Calculated properties

V_O plus 2 N replacing 2 neighboring O, near the a-SiO2/a-InGaZnO4 heterointerface, 1.3 Å into the amorphous InGaZnO4 from interface 1 | HISS (remark: one site in one model; a lower structure may be missing; a nearby site is lower; a lower state of another sort isn't counted; includes a wider rearrangement of the stack; an unsure charge correction; not checked against measurements) | passivation reaction energy (negative if exothermic) exchanging atoms with N2 molecules and O2 molecules (Fermi level at mid-gap of amorphous InGaZnO4) 8.65 eV
V_O plus 2 N replacing 2 neighboring O, near the a-Al2O3/a-InGaZnO4 heterointerface, 2.4 Å into the amorphous InGaZnO4 from interface 1 | HSE06 (remark: one site in one model; a nearby site is lower; a lower state of another sort isn't counted; a lower structure may be missing; the defect moves or rebonds away from this site; includes a wider rearrangement of the stack; not checked against measurements) | passivation reaction energy (negative if exothermic) exchanging atoms with N2 molecules and O2 molecules (Fermi level at mid-gap of amorphous InGaZnO4) 3.96 eV
V_O plus 2 N replacing 2 neighboring O, near the a-HfO2/a-In3GaZn2O8 heterointerface, 0.5 Å into the amorphous In3GaZn2O8 from interface 1 | r²SCAN (remark: one site in one model; a lower structure may be missing; the defect moves or rebonds away from this site; a nearby site is lower; a lower state of another sort isn't counted; not checked against measurements) | passivation reaction energy (negative if exothermic) exchanging atoms with N2 molecules and O2 molecules (Fermi level at mid-gap of amorphous In3GaZn2O8) 7.13 eV